r2SCAN shifted to the HSE06 gap predicts that P3 Tc1 (space group No. 62) has a long-wavelength limit of the optical refractive index n∞ of 4.11, an ε_inf of 16.9, a refractive index at 589 nm of 4.47, a long-wavelength Δn of 0.298, a birefringence at 589 nm of 0.428 and a lowest photon energy with direct absorption coefficient α_dir ≥ 1 μm⁻¹ of 0.98 eV.
r2SCAN+U+rVV10 shifted to the HSE06 gap predicts that Br3 Cs1 Ni1 (space group No. 194) has a long-wavelength limit of the optical refractive index n∞ of 1.89, an ε_inf of 3.57, a refractive index at 589 nm of 1.94, a long-wavelength Δn of 0.028, a birefringence at 589 nm of 0.032 and an Abbe number of 24.
r2SCAN shifted to the HSE06 gap gives chinleite-(Nd) (NaNd(SO₄)₂·H₂O) a long-wavelength limit of the optical refractive index n∞ of 1.60, an ε_inf of 2.57, a refractive index at 589 nm of 1.62, a long-wavelength Δn of 0.035, a birefringence at 589 nm of 0.037 and an Abbe number of 74. Experiment gives it a refractive index of 1.62 (at 589 nm, greatest principal value).
r2SCAN shifted to the HSE06 gap gives LBO (LiB₃O₅) a long-wavelength limit of the optical refractive index n∞ of 1.59, an ε_inf of 2.53, a refractive index at 589 nm of 1.60, a long-wavelength Δn of 0.041, a birefringence at 589 nm of 0.043 and an Abbe number of 88. When it is measured, the refractive index is 1.6053 (single crystal, at 1079 nm, biaxial crystal) and the size of the birefringence is 0.0399 (single crystal).